Calculated properties

At the MACE-MPA-0 (machine-learned potential) level, AlGaN₄Sc₂ in P3m1, no. 156 shows a formation enthalpy of -1.28 eV per atom.
At the GFN1-xTB (tight binding) level, AsIn₂P in R3m, no. 160 shows a single-crystal elastic constant C44 of 16.79 GPa, a Hill-averaged Poisson ratio of 0.356, an empirically estimated Vickers hardness of 2.900 GPa, a longitudinal wave velocity of the polycrystalline aggregate of 4.095 km/s, a transverse wave speed cT in a polycrystalline solid of 1.938 km/s and a θD from elastic constants of 215.8 K.
At the PW91 level, B2 rubidium iodide (+1% biaxial strain in the (001) plane) shows a calculated band gap Eg of 3.49 eV. In the lab, unstrained RbI (Fm-3m) shows a band gap of 6.24 eV (from Wannier series limit, n=1 and 2 lines, optical exciton series).
At the PBEsol level, AgInPdTi in F4̄3m, no. 216 shows a calculated band gap Eg of 0.00 eV.
According to MACE-MPA-0 (machine-learned potential), LiAuS in Fddd has a formation enthalpy of -0.73 eV per atom.
At the PBEsol level, an atomically thin sheet of BrRe₃Se₂Te₂ (+1% biaxial strain in its plane) shows an ionization potential (IP) of 5.98 eV.
At the r2SCAN level, magnesia in Fm3̄m, no. 225 shows a cell parameter a of 4.195 Å, a ρ of 3.627 g/cc, a mean distance to the closest neighbouring atom of 2.097 Å, a minimum first-shell distance around O of 2.097 Å and a longest O bond length in the first coordination shell of 2.097 Å. Experiment gives MgO (Fm-3m) a = 4.21 Å (NaCl type, 273 K, regression of lattice parameter data, value at 0 C) and a density of 3.58 g/cm³ (magnesia).
According to mBJ, ZrGeSiO6 in P2 (on the lattice of TiGeSiO6) has a calculated lowest direct bandgap of 6.882 eV.
According to r2SCAN, WC-type molybdenum monophosphide has a mean density of states in a window of roughly ±0.2 eV centred on EF of 0.380 states/eV per atom and an average band velocity magnitude at EF of 6.281 10⁵ m/s.
At the PBE+U level, O₁₂ReV₆ in R3̄, no. 148 shows a cell parameter a of 9.119 Å and a lattice parameter c of 8.458 Å.
According to PBE, PbSiCSn in Cm has a mean density of states in a window of roughly ±0.4 eV centred on EF of 0.333 states/eV per atom.
At the LDA level, C₂NbTi in R3̄m, no. 166 shows a mean density of states in a window of roughly ±0.2 eV centred on EF of 0.321 states/eV per atom and an average band velocity magnitude at EF of 6.088 10⁵ m/s.